Calculated properties

DFT-HSE06 run on Tl2MgCaCl6 [No. 148] finished: me* = 0.58 m₀
GAM run on ScGaInP3 [No. 186] (remark: doubtful) finished: me* = 0.64 m₀
mBEEF run on Ca4TaNbN6 [C2] (remark: doubtful: this method may have relaxed the cell to another structure than the given one) finished: me* = 0.69 m₀
r2SCAN+D3(BJ)-ATM run on Li2Al2SSe3 [C2] finished: me* = 0.41 m₀
HISS run on beta-silyl rubidium finished: me* = 0.68 m₀
r2SCAN+rVV10 run on calcium indium oxide [No. 227] finished: me* = 0.31 m₀
WC run on Cd2KCsAs2 [No. 99] (remark: doubtful: the gap is so narrow that the bands may be inverted) finished: me* = 0.07 m₀
DFT-r2SCAN run on AlSnCsF6 [No. 1] (remark: doubtful) finished: me* = 0.94 m₀
rVV10 run on Sn2HfSSe5 [No. 156] finished: me* = 0.42 m₀
DFT-HSE06 run on Zn2GeSiSb2As2 [No. 5] finished: me* = 0.15 m₀
DFT-PBEsol run on HgLaPO [No. 129] (remark: doubtful: the gap is so narrow that the bands may be inverted) finished: me* = 0.24 m₀
DFT-r2SCAN run on CsLaSSe [R3m] finished: me* = 0.59 m₀
DFT-r2SCAN run on K2H2S [No. 15] finished: me* = 0.76 m₀
DFT-r2SCAN run on PbZn4SSe4 [R3m] finished: me* = 0.91 m₀
DFT-r2SCAN run on SnGaAl3Sb2Te [No. 8] finished: me* = 0.16 m₀
DFT-PBEsol run on Sc3AlO6 [No. 146] (remark: doubtful) finished: me* = 2.34 m₀
TASK run on BiAs3S2Te4 [R3m] finished: me* = 0.16 m₀
DFT-PBEsol run on Cd2Be2SeTe3 [No. 38] finished: me* = 0.15 m₀
DFT (LDA) run on LiY2C3O9F [P-6m2] finished: me* = 1.18 m₀
DFT (LDA) run on Cd4ZnS5 [I-4m2] finished: me* = 0.13 m₀
r2SCAN+D3(BJ)-ATM run on TaLaSr2Se6 [No. 148] (remark: doubtful) finished: me* = 0.46 m₀
DFT-PBEsol run on Zn2SrCs2S4 [No. 12] finished: me* = 0.28 m₀
DFT-PBEsol run on Zn5Cd2BeTe8 [No. 160] finished: me* = 0.09 m₀
DFT-PBEsol run on CaBa2GeTe4 [No. 10] (remark: doubtful) finished: me* = 0.40 m₀
mBEEF run on AgHSe [No. 39] finished: me* = 0.34 m₀
DFT-PBEsol run on BiMgRbCl6 [No. 149] finished: me* = 1.21 m₀
AM05 run on Na2SbO3F [No. 107] finished: me* = 0.41 m₀
AK13 run on Zn3Ta2O8 [Cmce] finished: me* = 2.50 m₀
DFT (LDA) run on BiLaNa2Te3S [No. 6] finished: me* = 0.24 m₀
r2SCAN+D3(BJ)-ATM run on Be3MgH4F4 [No. 5] finished: me* = 0.84 m₀
AM05 run on BiLi2NaCl6 [No. 146] finished: me* = 1.10 m₀
r2SCAN+D3(BJ) run on ScYNaKSe4 [No. 10] (remark: doubtful) finished: me* = 0.69 m₀